titanium mononitride [Fm-3m, no. 225], sheared along [110] on (001), cell otherwise free to relax | DFT-r2SCAN | shortest Ti-N distance (among the unstrained crystal's neighbours, at the highest stress): 2.08 Å | longest Ti-N distance (among the unstrained crystal's neighbours, at the highest stress): 2.29 Å